Relaxed structures from a DFT study of W(NtBu)2(NMe2)2 adsorbed on bare β-Si3N4(0001)

They can include metastable forms and reference structures, such as a clean host or a free molecule. Learned potentials proposed many of the starting structures, and made any amorphous part.

A slab (C12H48N64Si45W), relaxed in r2SCAN+rVV10 with the first 60 atoms held:
170
Lattice="13.1581 0 0 -6.5791 11.3953 0 0 0 31" pbc="T T F"
H 10.907 0.976 5
H 6.859 1.361 5
H 1.971 1.461 5
H 4.328 4.775 5
H 0.28 5.159 5
H 8.55 5.26 5
H -2.251 8.573 5
H 6.859 8.957 5
H 1.971 9.058 5
H 4.546 1.866 5.36
H -0.657 2.727 5.36
H 9.268 3.005 5.359
H -2.033 5.664 5.36
H 5.922 6.525 5.36
H 2.689 6.803 5.359
H 4.546 9.463 5.36
H -0.657 10.323 5.36
H -3.89 10.602 5.359
N 8.772 0 6.197
Si 10.487 0.212 6.197
Si 7.731 1.379 6.197
Si 1.52 2.207 6.197
N -0.203 2.392 6.197
N 4.609 2.426 6.197
N 8.752 2.779 6.197
N 2.193 3.798 6.197
Si 3.908 4.011 6.197
Si 1.152 5.177 6.197
Si 8.099 6.006 6.197
N -1.97 6.225 6.197
N 6.376 6.191 6.197
N 2.173 6.577 6.197
N -4.386 7.597 6.197
Si -2.672 7.809 6.197
Si 7.731 8.975 6.197
Si 1.52 9.804 6.197
N -0.203 9.989 6.197
N 4.609 10.023 6.197
N -4.406 10.375 6.197
N 4.386 0 7.649
N 10.985 1.02 7.649
N 1.97 1.372 7.649
N 6.782 1.406 7.649
Si 5.059 1.591 7.649
Si -1.152 2.42 7.649
Si 9.251 3.586 7.649
N -2.193 3.799 7.649
N 4.406 4.818 7.649
N 0.203 5.205 7.649
N 8.549 5.171 7.649
Si -1.52 5.389 7.649
Si 5.427 6.218 7.649
Si 2.672 7.384 7.649
N 4.386 7.597 7.649
N -2.173 8.617 7.649
N 1.97 8.969 7.649
N 6.782 9.003 7.649
Si 5.059 9.188 7.649
Si -1.152 10.017 7.649
Si -3.908 11.183 7.649
N 8.748 0.001 9.084
Si 10.47 0.201 9.081
Si 7.737 1.405 9.062
Si 1.522 2.205 9.116
N -0.209 2.353 9.105
N 4.648 2.417 9.103
N 8.739 2.818 9.11
N 2.208 3.806 9.101
Si 3.927 3.992 9.066
Si 1.179 5.197 9.064
Si 8.07 6 9.066
N -1.924 6.207 9.12
N 6.344 6.16 9.114
N 2.165 6.626 9.121
N 8.774 7.583 9.096
Si -2.664 7.776 9.064
Si 7.743 8.986 9.094
Si 1.482 9.812 9.06
N -0.244 9.952 9.121
N 4.647 10.036 9.116
N -4.437 10.417 9.133
N 10.803 1.091 10.508
N 6.78 1.3 10.519
N 4.302 4.883 10.525
N 0.243 5.103 10.534
N 8.642 5.214 10.521
N -2.276 8.628 10.538
N 6.808 8.845 10.534
N 2.043 9.056 10.53
N 2.084 1.489 10.583
Si 5.041 1.566 10.618
Si -1.147 2.325 10.589
Si 9.277 3.578 10.632
Si -1.48 5.361 10.636
Si 5.415 6.243 10.638
Si 2.675 7.431 10.639
Si 5.13 9.259 10.626
Si -1.194 9.997 10.642
N -2.143 3.761 10.661
N 4.394 7.668 10.681
Si -3.988 11.23 10.66
N -2.246 11.369 10.665
Si 7.938 1.428 11.743
Si 3.817 3.799 11.735
Si 7.955 6.153 11.746
Si 1.315 9.973 11.745
Si 1.39 5.279 11.76
Si -2.702 7.536 11.75
N -0.199 1.891 11.942
Si 10.543 0.236 11.972
N 4.655 2.458 11.977
N 8.725 2.797 12.022
N 6.377 6.141 12.016
N -1.892 6.185 12.047
N 2.158 6.658 12.043
Si 7.716 9.005 11.985
N -0.259 9.945 12.043
N 5.004 10.321 11.991
N -4.796 10.547 12.032
Si 1.455 2.174 12.083
N 2.152 3.822 12.212
N -4.352 7.592 12.174
N 2.196 11.372 12.169
H 5.049 8.08 13.004
H 11.161 3.012 13.082
W 0.044 0.071 13.387
N 11.054 0.923 13.567
N 1.562 1.388 13.624
N 6.865 9.079 13.553
C 11.04 2.368 13.941
C 5.621 8.339 13.882
H 4.327 2.277 14.03
H 10.081 2.6 14.404
H 3.247 3.638 14.414
H 5.884 7.409 14.388
H -4.35 9.263 14.397
H 3.647 10.532 14.369
H 3.74 0.038 14.516
H 9.191 0.566 14.511
H 5.01 8.95 14.539
C 10.218 0.207 14.568
H -1.304 2.56 14.641
H 8.056 7.67 14.597
C 7.871 8.745 14.592
C 3.565 2.638 14.709
C 2.388 1.663 14.846
N 6.433 11.239 15.136
C 3.041 0.355 15.293
H -4.264 10.965 15.441
H 1.24 3.35 15.5
H 10.597 0.398 15.558
H 7.493 9.045 15.56
H 3.998 2.729 15.709
C 1.471 2.345 15.864
H 0.539 1.822 15.995
H 3.597 0.497 16.224
H 4.328 9.855 16.359
H 11.763 1.689 16.48
H 5.799 8.905 16.582
C 6.152 11.076 16.583
H 1.966 2.448 16.833
C 5.291 9.825 16.861
H -5.159 9.994 17.132
C 11.993 0.916 17.205
H 1.509 0.345 17.377
C -5.725 10.877 17.42
H 11.055 0.604 17.667
H 5.106 9.789 17.936
H -0.552 1.375 17.98
H -6.042 10.743 18.456

The free adsorbate (C12H30N4W), relaxed in r2SCAN+rVV10:
47
C12H30N4W
W -0.343 -0.235 -0.671
C 3.32 0.541 0.314
C 2.258 1.504 -0.227
C 2.824 2.29 -1.416
C 1.817 2.473 0.875
N 1.126 0.744 -0.679
H 3.622 -0.163 -0.463
H 2.917 -0.028 1.154
H 4.203 1.089 0.652
H 2.069 2.973 -1.811
H 3.696 2.874 -1.113
H 3.122 1.608 -2.213
H 1.41 1.918 1.721
H 1.041 3.142 0.499
H 2.661 3.074 1.223
C -1.777 0.541 2.859
C -1.166 -0.764 2.336
C 0.191 -1.011 3.002
C -2.11 -1.937 2.629
N -0.995 -0.659 0.914
H -1.113 1.379 2.642
H -2.736 0.73 2.375
H -1.935 0.488 3.939
H 0.643 -1.923 2.608
H 0.866 -0.179 2.797
H 0.079 -1.113 4.084
H -3.074 -1.778 2.142
H -2.276 -2.04 3.703
H -1.683 -2.868 2.252
C -3.155 0.7 -1.323
N -1.735 0.794 -1.601
C -1.457 1.752 -2.654
H -3.71 0.353 -2.205
H -3.339 0.006 -0.505
H -3.562 1.683 -1.045
H -0.385 1.834 -2.826
H -1.844 2.746 -2.389
H -1.936 1.453 -3.597
C 1.134 -2.065 -2.585
N 0.086 -1.915 -1.594
C -0.613 -3.164 -1.358
H 1.673 -1.129 -2.717
H 0.72 -2.367 -3.557
H 1.851 -2.84 -2.278
H -1.373 -3.039 -0.589
H 0.087 -3.947 -1.03
H -1.102 -3.523 -2.274
